Q: What does HSE06 give for Ni replacing Rh (Ni_Rh) in CsCl-type RhIn (x_Ni = 12.5%)?
A: The density of electronic states g(E) within roughly 0.4 eV on either side of the Fermi level is 0.416 states/eV per atom.

Task: estimate the GAM result for a (010) slab of PbO (No. 19) (thickness t = 8.2 Å).
Answer: conduction band minimum below the vacuum level 2.20 eV

Q: What does r2SCAN give for a (110) slab of BeSiSb2 (No. 122) (thickness t = 6.1 Å)?
A: The specific surface energy is 0.85 J m-2.

Q: What does r2SCAN give for a neutral Sb self-interstitial (Sb_i) in Ba6RhSb2 (No. 157) (periodic cell with 27 atoms)?
A: The density of electronic states g(E) within roughly 0.4 eV on either side of the Fermi level is 0.654 states/eV per atom.

Q: What does SevenNet-0 (machine-learned potential) give for La4CoSb2 (No. 65) (remark: doubtful: it relaxed to a cell whose proportions differ from the given one's by over 8%)?
A: The atomic volume is 30.0 Å^3/atom.

Task: estimate the PBEsol result for a (10-10) slab of BaRh2Zn (No. 166) (thickness t = 7.7 Å).
Answer: density of electronic states g(E) within roughly 0.2 eV on either side of the Fermi level 1.006 states/eV per atom

Q: What does PBEsol give for CrIr5 (No. 65)?
A: The atomic volume is 13.6 Å^3/atom.

Q: What does MACE-MPA-0 (machine-learned potential) give for CaScMg4Cu4 (No. 2) (remark: doubtful: the cell and its end members may not have kept one structure)?
A: The mixing enthalpy with respect to C2/m CaMg2Cu2 and C2/m ScMg2Cu2 is 38.98 meV per atom.

Task: estimate the MN12-SX result for chalcopyrite CuAlSe2.
Answer: calculated max. energy gap near EF 2.423 eV and calculated gap between the highest occupied and lowest unoccupied levels 2.423 eV
In experiments on it, the band gap is 2.67 eV (direct).

Q: What does HSE06 give for Ga5AlAs3Sb3 (No. 8)?
A: The calculated max. energy gap near EF is 0.980 eV and the calculated gap between the highest occupied and lowest unoccupied levels is 0.980 eV.

Q: What does PBEsol give for a (101) slab of Cu2CoBr4 (No. 121) (thickness t = 14.8 Å)?
A: The largest on-site spin moment is 2.239 Bohr magnetons.

Task: estimate the HSE06 result for a (11-20) slab of MgCd4Te5 (No. 160) (thickness t = 9.2 Å).
Answer: calculated min. direct gap 2.380 eV